Calculations on a neutral Ge vacancy in Ge₂Si (space group No. 141) (cell size N_atoms = 30) with r2SCAN yield a calculated gap between filled and empty levels of 0.000 eV.
Calculations on Si on the Te site (3-fold site) in rhombohedral diantimony tritelluride (Si doping level: 16.7%) with HSE06 yield a calculated gap between filled and empty levels of 0.000 eV.
Calculations on a neutral Ti vacancy (site 2 of 3) in ZrTi₃C₂Se₂ (space group No. 156) (cell size N_atoms = 32) with HSE06 yield a calculated gap between filled and empty levels of 0.000 eV.
Calculations on W on the Al site in 413 MAX phase Ti₄AlN₃ (W doping level: 25%) with AM05 yield a calculated gap between filled and empty levels of 0.000 eV.
With HSE06, we obtain for Ge2MgSb7Te14 (space group Cm) (far pair) a calculated gap between filled and empty levels of 0.000 eV.
With HSE06+D3(BJ), we obtain for W on the Se site (site 1 of 3) in HfSe₃ (hafnium triselenide) (space group No. 11) (1 out of 24) a calculated gap between filled and empty levels of 0.000 eV.
With optB88-vdW, we obtain for Y on the Ca site in CaNiO₃ (space group No. 167) (1 out of 8) a calculated gap between filled and empty levels of 0.000 eV.
Calculations on a neutral Si vacancy (site 4 of 4) in SnSi₇Ge₈ (space group No. 111) (cell size N_atoms = 32) with HSE06 yield a calculated gap between filled and empty levels of 0.000 eV.
With HSE06, we obtain for Cl on the Se site (site 2 of 2) in Hg₄S₃Se (space group No. 156) (1 out of 6) a calculated gap between filled and empty levels of 0.000 eV.
Calculations on a neutral Al-on-As antisite (site 5 of 5) in In4Al2PAs5 (space group P3m1) (36-atom cell) with HSE06 (remark: doubtful: the moment doesn't fit the electron count, so bands are partly filled on this k-mesh) yield a calculated gap between filled and empty levels of 0.000 eV, a net spin moment of the cell of 1 μB and a largest spin moment on one atom of 0.082 μB.
With PBEsol+D3(BJ), we obtain for a neutral Ga vacancy (site 2 of 6) in Ga6NP5 (space group P3m1) (48-atom cell) a calculated gap between filled and empty levels of 0.000 eV.
Calculations on Ni on the Sn site in tetragonal rutile tin(IV) oxide (1 out of 8) with DD-r²SCANH yield a calculated gap between filled and empty levels of 2.275 eV.